formula; method; remark; result
non-crystalline SiO2–B2O3–TiO2 (64.5 mol% SiO2, 29 mol% B2O3, 6.5 mol% TiO2); r²SCAN+rVV10; a learned potential made the glass; "density 2.114 g/cm³; Young's modulus 43.2 GPa; mean coordination of the cations 3.57; mean bond length 1.537 Å; formation energy -2.80 eV/atom"
non-crystalline Ge10Si19Te57S14 (at.%); r²SCAN+rVV10; a learned potential made the glass; "density 4.424 g/cm³; Young's modulus 18.1 GPa; mean coordination 2.62; mean bond length 2.520 Å; formation energy -0.0903 eV/atom"
a-Fe84Co6B10 (at.%); DFT (r2SCAN); a learned potential made the glass; "density 7.558 g/cm³; mean coordination 12.4; mean bond length 2.528 Å; formation energy 0.0839 eV/atom"
amorphous Ge23Ag10Te37S30; r²SCAN+rVV10; a learned potential made the glass; "density 4.866 g/cm³; Young's modulus 24.6 GPa; mean coordination 2.97; mean bond length 2.552 Å; formation energy -0.0705 eV/atom"
amorphous Ge18Si18Te64; r²SCAN+rVV10; a learned potential made the glass; "density 4.826 g/cm³; Young's modulus 20.0 GPa; mean coordination 2.73; mean bond length 2.593 Å; formation energy 0.0317 eV/atom"
non-crystalline La2O3–BaO (85.2 mol% La2O3, 14.8 mol% BaO); r²SCAN+rVV10; a learned potential made the glass; "density 5.956 g/cm³; Young's modulus 63.7 GPa; mean coordination of the cations 6.02; mean bond length 2.455 Å; formation energy -3.58 eV/atom"
non-crystalline Ge23As21Se26S30 (at.%); r²SCAN+rVV10; a learned potential made the glass; "density 3.721 g/cm³; Young's modulus 18.9 GPa; mean coordination 2.67; mean bond length 2.343 Å; formation energy -0.160 eV/atom"
amorphous Ge20Sb5S48Te27; r²SCAN+rVV10; a learned potential made the glass; "density 3.828 g/cm³; Young's modulus 16.1 GPa; mean coordination 2.48; mean bond length 2.392 Å; formation energy -0.152 eV/atom"